Interstitial Al (Alᵢ) in Al-Ir compound Al₃Ir (space group No. 194) was studied in DFT (PBEsol) (remark: the same calculation in r2SCAN missed its lab check on diffusion in compounds; may depend on the cell's size; may not be converged with the cell's size; the crystal distorts easily, so it may depend on the cell), where its migration barrier (in the basal plane) equals 0.78 eV, its migration barrier counted from the lowest metastable state on its path (in the basal plane) equals 0.49 eV, its migration barrier (along c) equals 1.26 eV and its migration barrier counted from the lowest metastable state on its path (along c) equals 0.97 eV.
Within HSE06 hybrid DFT, P on Ge's site next to a vacancy of Si in zinc-blende SiGe (space group F-43m) (an ordered alloy, charge -2, spin 1/2, about Cs symmetry, nucleus: Si with 4 Ge at 2.40 to 2.44 Å, 4.44 Å from the atom with the most spin, mean of 2 alike) (remark: rough, as it's sensitive to the k-mesh; the isotropic part lacks core polarization) is found to have a principal ²⁹Si hyperfine value (smallest in size) of -8.98 MHz, a principal ²⁹Si hyperfine value (middle in size) of -9.03 MHz and a principal ²⁹Si hyperfine value (largest in size) of -14.1 MHz.
Within scalar-relativistic MP2, a neutral Sc atom interacting with a neutral Mn atom in vacuum (lowest electronic state found, relative to the separated-atom limit) (remark: not checked against measurements; less sure, as one determinant describes the pair poorly; far from CCSD(T), as second order isn't enough) is found to have an interaction energy (1.4 Å apart) of -0.234 eV, an interaction energy (1.5 Å apart) of -1.260 eV, an interaction energy (1.6 Å apart) of -0.879 eV and an interaction energy (1.8 Å apart) of -1.166 eV.
wurtzite AlN with compensating vacancies on 4.17% of the cation sites and compensating vacancies on 4.17% of the N sites (stress-free, Al46N46 cell, single domain) was studied in r²SCAN+rVV10, where its elastic constant C11 equals 350 GPa, its elastic constant C12 equals 131 GPa, its elastic constant C13 equals 98 GPa, its elastic constant C33 equals 306 GPa and its elastic constant C44 equals 104 GPa.